DFT results

HgSi2O5 (P21/c) by r²SCANh (remark: without LO-TO splitting) → highest-frequency Γ mode without LO–TO splitting 1224 cm⁻¹
monoclinic Cu5AlSi (Cm) by r²SCAN, from the Fermi surface → average plasma frequency ωp 6.99 eV
rhombohedral Ca2Mg2Cu3Zn12(0001) surface (R-3m) by r2SCAN → E_surf 1.04 J/m²
monoclinic Hg3O2 (Cc) by HSE06 with spin-orbit coupling → HSE06 band gap including spin-orbit coupling 1.99 eV, HSE06 spin splitting at the valence band maximum 22 meV, conduction-band-edge spin splitting calculated with HSE06 2 meV, coefficient of the k-linear term in the conduction-band-edge spin splitting calculated with HSE06 0.06 eV Å, Rashba contribution to the spin texture at the conduction band edge (HSE06) 68 %, fraction of the CBM spin texture along a single axis (HSE06) 78 %